thermal ALD of CuAl2 on Al-terminated θ-CuAl2(001) from Cu(hfac)(vtms), then Al(CH3)2Cl, then H2 (doses: 10 Pa for 2 s then 100 Pa for 10 s then 100 Pa for 10 s, with 5 s purges, hfac: hexafluoroacetylacetonate, vtms: vinyltrimethylsilane, SiC5H12) was studied in a mean-field microkinetic model on RPBE//rev-vdW-DF2 (worse than guessing on published processes) (remark: this model missed its lab check; the model has no sink for the precursor's carbon, so any that stays limits growth; saturation is unsure, as dense layers rebuild the surface; the cycles deposit an excess of the co-reactant's metal, with solid C favoured; the co-reactant alone keeps depositing its own metal), where its net growth per cycle (GPC) of Al at 300 °C equals 1.4 atoms/nm², its net growth per cycle (GPC) of Cu at 300 °C equals 0.00 atoms/nm², its net growth per cycle (GPC) of Al at 400 °C equals 120 atoms/nm² and its net growth per cycle (GPC) of Cu at 400 °C equals 0.019 atoms/nm².
Within a mean-field microkinetic model on RPBE//rev-vdW-DF2 (worse than guessing on published processes), thermal ALD of Al3Ti on Al-terminated Al3Ti(110) from Ti(N(CH3)2)3Cp, then Al(CH3)3, then H2 (doses: 10 Pa for 2 s then 100 Pa for 10 s then 100 Pa for 10 s, with 5 s purges) (remark: this model missed its lab check; the model has no sink for the precursor's carbon, so any that stays limits growth; saturation is unsure, as dense layers rebuild the surface; no growth of Al3Ti; that may be false, as this functional puts deposition too far uphill) is found to have a net growth per cycle (GPC) of Al at 100 °C of 0.00 atoms/nm² and a net growth per cycle (GPC) of Ti at 100 °C of 0.00 atoms/nm².
Within a mean-field microkinetic model on r²SCAN+rVV10//rev-vdW-DF2 (worse than guessing on published processes), RhAl thermal ALD (Rh(acac)(CO)2 → Al(CH3)2Cl → H2) on Al/Rh-terminated RhAl(110) (doses: 10 Pa for 2 s then 100 Pa for 10 s then 100 Pa for 10 s, with 5 s purges, acac: acetylacetonate) (remark: this model missed its lab check; the model has no sink for the precursor's carbon, so any that stays limits growth; saturation is unsure, as dense layers rebuild the surface; no growth of RhAl, with solid Al2O3 favoured; that may be false, as this functional puts deposition too far uphill; not yet steady) is found to have a net growth per cycle (GPC) of Al at 100 °C of 0.00 atoms/nm² and a net growth per cycle (GPC) of Rh at 100 °C of 0.0065 atoms/nm².
thermal ALD of CoAl on Al/Co-terminated CoAl(110) from Co(iPr-amd)2, then Al(CH3)2Cl, then H2 (doses: 10 Pa for 2 s then 100 Pa for 10 s then 100 Pa for 10 s, with 5 s purges, iPr-amd: N,N'-diisopropylacetamidinate) was studied in a mean-field microkinetic model on rev-vdW-DF2 (worse than guessing on published processes) (remark: this model missed its lab check; the precursor already loosens a ligand as it lands; the model has no sink for the precursor's carbon, so any that stays limits growth; no growth of CoAl, with solid AlN favoured; that may be false, as this functional puts deposition too far uphill; not yet steady), where its net growth per cycle (GPC) of Al at 200 °C equals 0.031 atoms/nm² and its net growth per cycle (GPC) of Co at 200 °C equals 0.031 atoms/nm².
thermal ALD of RuAl on Al-terminated RuAl(100) from Ru(acac)3, then AlH(CH3)2 (doses: 10 Pa for 2 s then 100 Pa for 10 s, with 5 s purges, acac: acetylacetonate) was studied in a mean-field microkinetic model on rev-vdW-DF2 (worse than guessing on published processes) (remark: this model missed its lab check; the model has no sink for the precursor's carbon, so any that stays limits growth; saturation is unsure, as dense layers rebuild the surface; no growth of RuAl, with solid C favoured; that may be false, as this functional puts deposition too far uphill), where its net growth per cycle (GPC) of Al at 100 °C equals 0.00 atoms/nm² and its net growth per cycle (GPC) of Ru at 100 °C equals 0.00 atoms/nm².
Within a mean-field microkinetic model on optB88-vdW//rev-vdW-DF2 (worse than guessing on published processes), thermal atomic layer deposition of NiAl on Al/Ni-terminated NiAl(110) using Ni(Me-amd)2 followed by Al(CH3)2Cl and then H2 (doses: 10 Pa for 2 s then 100 Pa for 10 s then 100 Pa for 10 s, with 5 s purges, Me-amd: N,N'-dimethylacetamidinate) (remark: this model missed its lab check; growth from the precursor alone may be false; the precursor already loosens a ligand as it lands; the model has no sink for the precursor's carbon, so any that stays limits growth; unlimited, CVD-like growth from an endless supply of gas, off the film's composition, with solid C favoured) is found to have a net growth per cycle (GPC) of Al at 200 °C of 1.9 atoms/nm², a net growth per cycle (GPC) of Ni at 200 °C of 29 atoms/nm², a net growth per cycle (GPC) of Al at 300 °C of 110 atoms/nm², a net growth per cycle (GPC) of Ni at 300 °C of 5300 atoms/nm², a net growth per cycle (GPC) of Al at 400 °C of 2200 atoms/nm² and a net growth per cycle (GPC) of Ni at 400 °C of 58000 atoms/nm².
Within a mean-field microkinetic model on rev-vdW-DF2 (worse than guessing on published processes), the thermal ALD cycle TaF5 → purge → Al(CH3)2Cl → purge → H2 → purge for Al3Ta on the Al-terminated (110) surface of Al3Ta (doses: 10 Pa for 2 s then 100 Pa for 10 s then 100 Pa for 10 s, with 5 s purges) (remark: this model missed its lab check; saturation is unsure, as dense layers rebuild the surface; no growth of Al3Ta, with solid TaC favoured; that may be false, as this functional puts deposition too far uphill) is found to have a net growth per cycle (GPC) of Al at 100 °C of 0.00 atoms/nm² and a net growth per cycle (GPC) of Ta at 100 °C of 0.029 atoms/nm².
Within a mean-field microkinetic model on r²SCAN+rVV10//rev-vdW-DF2 (worse than guessing on published processes), thermal ALD of IrAl on Al/Ir-terminated IrAl(110) from IrH(PF3)4, then Al(CH3)3 (doses: 10 Pa for 2 s then 100 Pa for 10 s, with 5 s purges) (remark: this model missed its lab check; growth from the precursor alone may be false; saturation is unsure, as dense layers rebuild the surface; no growth of IrAl, with solid C favoured; that may be false, as this functional puts deposition too far uphill; not yet steady) is found to have a net growth per cycle (GPC) of Al at 300 °C of 0.010 atoms/nm², a net growth per cycle (GPC) of Ir at 300 °C of 0.00 atoms/nm², a net growth per cycle (GPC) of Al at 400 °C of 0.15 atoms/nm² and a net growth per cycle (GPC) of Ir at 400 °C of 0.00 atoms/nm².
Within a mean-field microkinetic model on RPBE//rev-vdW-DF2 (worse than guessing on published processes), thermal ALD of Al3Sc on Al/Sc-terminated Al3Sc(111) from ScCp2Cl, then AlH3(N(CH3)3) (doses: 10 Pa for 2 s then 100 Pa for 10 s, with 5 s purges) (remark: this model missed its lab check; the model has no sink for the precursor's carbon, so any that stays limits growth; some by-products' volatility is assumed; saturation is unsure, as dense layers rebuild the surface; the cycles deposit an excess of the co-reactant's metal; the co-reactant alone keeps depositing its own metal) is found to have a net growth per cycle (GPC) of Al at 400 °C of 9.1e+06 atoms/nm² and a net growth per cycle (GPC) of Sc at 400 °C of 0.00 atoms/nm².
thermal TiAl ALD on the Al-terminated (110) face of γ-TiAl with TiI4 as the first reactant, Al(CH3)2Cl as the second and H2 as the third (doses: 10 Pa for 2 s then 100 Pa for 10 s then 100 Pa for 10 s, with 5 s purges) was studied in a mean-field microkinetic model on RPBE//rev-vdW-DF2 (worse than guessing on published processes) (remark: this model missed its lab check; saturation is unsure, as dense layers rebuild the surface; no growth of TiAl, with solid TiC favoured; that may be false, as this functional puts deposition too far uphill; not yet steady), where its net growth per cycle (GPC) of Al at 200 °C equals 0.019 atoms/nm² and its net growth per cycle (GPC) of Ti at 200 °C equals 0.0083 atoms/nm².